Computed values

formula; system; functional; remark; result
amorphous SiO2 with 4.1 OH/nm²; "reaction Ru(PhEt)(Et-chd) → Ru(PhEt)* + Et-chd (Ru(PhEt)(Et-chd) = (1-ethyl-1,4-cyclohexadiene)(ethylbenzene)ruthenium) at a full inhibitor layer of acetic acid (bound by AcOH + OH* → C2H3O2* + H2O; 3.4 per nm²), less one molecule per cell,, surface cell area 1.45 nm², p = 10 Pa"; transition-state theory on rev-vdW-DF2//r2SCAN+rVV10; "not checked against measurements; crowded by its periodic images; from a constrained structure, not a true saddle; one patch of a glass that a learned potential made; the constraint may raise the top; the slab has a lower form; the true top may be higher; with estimated vibrations"; "Arrhenius activation energy of the reaction from the adsorbed state (250 °C) 2.63 eV; log10 of the rate constant of the reaction from the adsorbed state in s⁻¹ (250 °C) -12.2"
(0001) surface of β-Si3N4 with 6.0 OH and 6.0 NH groups per square nanometre; reaction O-H* + Ru(EtCp)2 → O-Ru(EtCp)* + EtCpH (Ru(EtCp)2 = bis(ethylcyclopentadienyl)ruthenium), surface cell area 1.50 nm², p = 10 Pa; transition-state theory on HSE06-D3(BJ)//r2SCAN+rVV10; "r2SCAN+rVV10 missed its lab check on sticking probabilities; the slab has a lower form"; "Arrhenius activation energy of the reaction from the adsorbed state (250 °C) 1.89 eV; log10 of the rate constant of the reaction from the adsorbed state in s⁻¹ (250 °C) -5.6; log10 of the reverse rate constant in s⁻¹ (250 °C) 12.1; log10 of the reaction probability per collision (250 °C) -18.2"
amorphous TiO2 with 4.1 OH/nm²; "reaction O-H* + MoO2Cl2 → O-MoO2Cl* + HCl at a full inhibitor layer of butanethiol (bound by BuSH + OH* → C4H9S* + H2O; 2.7 per nm²), surface cell area 1.46 nm², p = 10 Pa"; transition-state theory on ωB97M-V//r2SCAN+rVV10; "not checked against measurements; an unconfirmed saddle; one patch of a glass that a learned potential made; with estimated vibrations"; "Arrhenius activation energy of the reaction from the adsorbed state (400 °C) 0.80 eV; log10 of the rate constant of the reaction from the adsorbed state in s⁻¹ (400 °C) 7.2; log10 of the reverse rate constant in s⁻¹ (400 °C) 12.0; log10 of the reaction probability per collision (400 °C) -0.7"
bare Mo(110) surface; "reaction [CH3O3S]* + Mo(CO)6 → [CH3O3S]Mo(CO)5* + CO at a full inhibitor layer of methanesulfonic acid (bound by MeSO3H → CH3SO3* + ½ H2; 5.9 per nm²), less one molecule per cell,, surface cell area 1.54 nm², p = 10 Pa"; transition-state theory on optB88-vdW//r2SCAN+rVV10; "not checked against measurements; the reference layer relaxed to a lower form; with estimated vibrations"; "Arrhenius activation energy of the reaction from the adsorbed state (250 °C) 0.98 eV; log10 of the rate constant of the reaction from the adsorbed state in s⁻¹ (250 °C) -0.5; log10 of the reverse rate constant in s⁻¹ (250 °C) 8.8; log10 of the reaction probability per collision (250 °C) -12.2"